- InAl2AsP2 (space group P3m1): PBEsol (remark: without LO-TO splitting) top optical phonon 428 cm-1